First-principles data

Task: estimate the AM05 result for NbSe8Ta (space group #89).
Answer: density of states within about 0.4 eV of the Fermi level 0.268 states/eV per atom

Task: estimate the GGA-PBE result for a neutral carbon monovacancy in CMoTi (space group #156) (27-atom cell).
Answer: density of states within about 0.4 eV of the Fermi level 0.667 states/eV per atom

Q: What does RPBE give for a neutral vanadium monovacancy in PtTi2V (space group #225) (32-atom cell)?
A: The density of states within about 0.4 eV of the Fermi level is 0.924 states/eV per atom, the spin polarisation near the Fermi level is -37.16 %, the net spin moment of the cell is 5.632 μB and the largest spin moment on one atom is 1.072 μB.

Q: What does revPBE give for Cr2FeO4 (space group #227) (remark: doubtful)?
A: The density of states within about 0.4 eV of the Fermi level is 0.414 states/eV per atom and the spin polarisation near the Fermi level is 94.34 %.